Simulation summary

compound; space group; case; functional; remark; result
monoclinic Ga2Si2O7; C2/m; -; PBEsol; doubtful: two programs disagree under PBEsol; lowest Γ-point phonon frequency excluding acoustic modes (imaginary reported as negative) 56.32 cm⁻¹
orthorhombic SnSi4C; Imm2; pressure: 8 GPa; PET-OMat-S (machine-learned potential); -; lowest Γ-point phonon frequency excluding acoustic modes (imaginary reported as negative) 64.90 cm⁻¹
rhombohedral Li2NbBiO6; R-3; -; PBEsol; -; "lowest Γ-point phonon frequency excluding acoustic modes (imaginary reported as negative) 124.1 cm⁻¹; average electronic part of the relative permittivity 6.538; mean phonon thermal conductivity κph at a temperature of 300 K 4.948 W/m-K; basal-plane (⊥ c) lattice thermal conductivity at T = 300 K 4.765 W/m-K; κL,c(300 K) 5.314 W/m-K; orientation-averaged phonon thermal conductivity at 300 K for isotopically pure material 4.954 W/m-K"
tetragonal CoAl3; P4/mmm; -; BEEF-vdW; -; lowest Γ-point phonon frequency excluding acoustic modes (imaginary reported as negative) 103.6 cm⁻¹
tetragonal EuB2; I4/mmm; constrained to the EuC2 lattice; PET-OMat-S (machine-learned potential); -; lowest Γ-point phonon frequency excluding acoustic modes (imaginary reported as negative) -200.8 cm⁻¹
tetragonal Ti2MoPd; P4/mmm; -; MACE-MPA-0 (machine-learned potential); -; lowest Γ-point phonon frequency excluding acoustic modes (imaginary reported as negative) 123.6 cm⁻¹
Heusler MgNi2Sb; -; -; LDA; -; lowest Γ-point phonon frequency excluding acoustic modes (imaginary reported as negative) 106.1 cm⁻¹
orthorhombic H2HgNCl; Pmma; under uniaxial strain of +1% in the [010] direction, other dimensions fixed; LDA; -; lowest Γ-point phonon frequency excluding acoustic modes (imaginary reported as negative) 45.06 cm⁻¹
rhombohedral NiY2GeO6; R-3; -; r²SCAN; -; lowest Γ-point phonon frequency excluding acoustic modes (imaginary reported as negative) 54.02 cm⁻¹
orthorhombic YSc2InN4; Cmmm; -; PET-OMAD-S (machine-learned potential); -; lowest Γ-point phonon frequency excluding acoustic modes (imaginary reported as negative) 124.7 cm⁻¹
monoclinic TlGaSSe; C2/m; -3% uniaxial strain parallel to [100]; r2SCAN+rVV10; -; lowest Γ-point phonon frequency excluding acoustic modes (imaginary reported as negative) 30.99 cm⁻¹
monoclinic PbNb2O6; C2/m; -1.5% (001) biaxial strain; MACE-MPA-0 (machine-learned potential); -; lowest Γ-point phonon frequency excluding acoustic modes (imaginary reported as negative) 52.64 cm⁻¹
Y3PdGa2; P4/mmm; -; PET-OMat-S (machine-learned potential); -; lowest Γ-point phonon frequency excluding acoustic modes (imaginary reported as negative) 69.84 cm⁻¹
tetragonal Sr2MnSnO6; I4/m; +2.4% (001) biaxial strain, out-of-plane dimension fixed; PET-OMat-S (machine-learned potential); -; lowest Γ-point phonon frequency excluding acoustic modes (imaginary reported as negative) -82.27 cm⁻¹
MoCl6; P-31m; at 2 GPa; optB86b-vdW; -; lowest Γ-point phonon frequency excluding acoustic modes (imaginary reported as negative) 96.01 cm⁻¹
tetragonal ZrSnO4; I41/amd; -; HSE06; -; lowest Γ-point phonon frequency excluding acoustic modes (imaginary reported as negative) 79.57 cm⁻¹